Calculated properties

Task: estimate the PBEsol on rescaled r²SCAN geometries result for He at a vacancy trap on the Si sublattice of Ti₅Si₃ in P6₃/mcm (He next to 2 Ti) (remark: not checked against measurements).
Answer: binding energy of interstitial He to the vacancy (positive if they attract, without zero-point energy) 0.90 eV and binding energy of interstitial He to the vacancy (positive if they attract, with zero-point energy from r2SCAN) 0.90 eV